transition-state theory on optB88-vdW//r2SCAN+rVV10 run on amorphous SiO2 surface bearing 4.1 OH groups per nm², reaction O-H* + SiMe2(tBu)(NMe2) → O-SiMe2(tBu)* + HNMe2 (SiMe2(tBu)(NMe2) = (tert-butyl)(dimethylamino)dimethylsilane), 1.45 nm² periodic slab, gas held at 10 Pa (remark: not checked against measurements; one patch of a glass that a learned potential made; the slab has a lower form) finished: log10 of the rate constant of desorption of the gaseous product in s⁻¹ (250 °C) = 12.2
transition-state theory on r2SCAN+rVV10 run on amorphous HfO2 surface bearing 6.7 OH groups per nm², reaction C5H13O3Si* + H2O → C5H14O3Si + OH* at a full inhibitor layer of trimethoxy(propyl)silane (bound by Si(nPr)(OMe)3 + H* → SiC5H13O2* + CH4O; 2.5 per nm²), 1.19 nm² periodic slab, gas held at 10 Pa (remark: this method missed its lab check on layers' densities and losses; one patch of a glass that a learned potential made) finished: log10 of the rate constant of desorption of the gaseous product in s⁻¹ (250 °C) = 12.4, log10 of the reaction probability per collision (250 °C) = -5.8
transition-state theory on r2SCAN+rVV10 run on amorphous TiO2 surface bearing 4.1 OH groups per nm², reaction C6H11O* + H2O → C6H12O + OH* at a full inhibitor layer of 3-hexyne (bound by hexyne + H* → C6H11*; 2.7 per nm²), 1.46 nm² periodic slab, gas held at 10 Pa (remark: this method missed its lab check on layers' densities and losses; one patch of a glass that a learned potential made) finished: log10 of the rate constant of desorption of the gaseous product in s⁻¹ (250 °C) = 12.6, log10 of the reaction probability per collision (250 °C) = -4.4
transition-state theory on r2SCAN+rVV10 run on amorphous Si3N4 with 4.3×10¹⁴ cm⁻² NH2 and 4.3×10¹⁴ cm⁻² NH, reaction N-H* + Ru(EtCp)2 → N-Ru(EtCp)* + EtCpH (Ru(EtCp)2 = bis(ethylcyclopentadienyl)ruthenium) at a full inhibitor layer of hexafluoroacetylacetone (enol) (bound by Hhfac + NH2* → C5HO2F6* + NH3; 1.7 per nm²), less one molecule per cell,, 1.16 nm² periodic slab, gas held at 10 Pa (remark: not checked against measurements; its edge-sharing tetrahedra may be unusually reactive; one patch of a glass that a learned potential made; the slab has a lower form; with estimated vibrations) finished: log10 of the rate constant of desorption of the gaseous product in s⁻¹ (250 °C) = 6.5, log10 of the reaction probability per collision (250 °C) = -18.9